Calculated properties

According to DFT-r2SCAN, N on As's site next to a vacancy of As in zinc-blende GaAs (F-43m) (charge -1) (remark: such values missed their lab check; one k-point can split like atoms by about 0.3 eV) has an initial-state shift in As 3d core-electron binding energy (ΔCEBE) from its perfect-crystal value, for a single atom 3.1 Å from the defect center of -0.12 eV, an initial-state shift in As 3d core-electron binding energy (ΔCEBE) from its perfect-crystal value, for a single atom 3.2 Å from the defect center of -0.18 eV, a mean initial-state As 3d binding energy shift of 2 atoms at 3.4 Å from the defect centre, relative to the pristine crystal of -0.33 eV, an initial-state shift in As 3d core-electron binding energy (ΔCEBE) from its perfect-crystal value, for a single atom 4.4 Å from the defect center of -0.21 eV, an initial-state shift in As 3d core-electron binding energy (ΔCEBE) from its perfect-crystal value, for a single atom 4.5 Å from the defect center of -0.33 eV and an initial-state shift in As 3d core-electron binding energy (ΔCEBE) from its perfect-crystal value, for a single atom 4.9 Å from the defect center of -0.23 eV. According to DFT-r2SCAN, a defect pair of C replacing As and H in an interstitial position in CuAu-I ordered InGaAs2 (In and Ga in alternate (001) planes (the real alloy is mostly random), charge 0) (remark: such values missed their lab check; one k-point can split like atoms by about 0.3 eV) has a mean initial-state As 3d binding energy shift of 2 atoms at 3.8 Å from the defect centre, relative to the pristine crystal of -0.06 eV, a mean initial-state As 3d binding energy shift of 2 atoms at 3.9 Å from the defect centre, relative to the pristine crystal of 0.21 eV, a mean initial-state As 3d binding energy shift of 2 atoms at 4.1 Å from the defect centre, relative to the pristine crystal of -0.03 eV, an initial-state As 3d ΔBE referenced to the defect-free host (1 atom, distance to defect center 4.2 Å, algebraic minimum over 2 nonequivalent sites at that distance) of -0.14 eV, an As 3d BE shift vs. defect-free bulk in the initial-state approximation (single atom 4.2 Å from the defect centre, higher-valued of 2 environments at this distance) of 0.16 eV and a mean initial-state As 3d binding energy shift of 2 atoms at 4.5 Å from the defect centre, relative to the pristine crystal of -0.13 eV.